Simulation summary

low-density non-crystalline InGaZnO4 (mass density 4.75 g/cm³), Zn atom (bonded to 4 O; 3.05 Å from the defect) at interstitial H (charge -1; as a hydroxyl; nearest metals Zn at 2.5 Å, In at 2.6 Å, Zn at 2.6 Å, In at 3.0 Å and Zn at 3.0 Å)
functional: LAK on r2SCAN geometries
remark: such values missed their lab check; a learned potential made the glass; it may ionize in a larger cell; metals trap two of the electrons, and in HSE06 such forms are almost never as stable as charge +1
quadrupole coupling C_Q of ⁶⁷Zn: -22.4 MHz

amorphous In-Ga-Zn oxide (In:Ga:Zn = 2:1:1), Zn atom (bonded to 4 O; 3.34 Å from the defect) at an O vacancy (charge +2; the missing O was bonded to 1 In and 2 Ga; nearest metals In at 2.0 Å, Ga at 2.6 Å, Ga at 2.7 Å, Zn at 3.1 Å and Zn at 3.3 Å)
functional: r²SCAN
remark: such values missed their lab check; a learned potential made the glass
quadrupole coupling C_Q of ⁶⁷Zn: -33.4 MHz
field-gradient asymmetry η: 0.82